compound; space group; case; theory; result
tetragonal YPt2Cu; P4/mmm; iron incorporated on the platinum sublattice (Fe_Pt), substitution level 1/16; DFT-PBEsol; "DOS within ~0.4 eV of EF 0.261 states/eV per atom; spin polarization near the Fermi level -40.07 %; total spin moment per cell 1.301 μ_B; highest spin moment of any atom 1.863 μ_B"
Pt4Ni4Ge5Si3; Cm; neutral Pt-on-Ge antisite (site 1 of 4), 32-atom cell, from the pure elements; DFT (r2SCAN); defect formation energy 0.64 eV